Computed values

Crystal & Symmetry & Theory & Remark & Maximum zone-center phonon frequency (no LO-TO splitting) [cm-1] \\
\hline
MnSn & P6/mmm & HSE06 & doubtful; without LO-TO splitting & 243 \\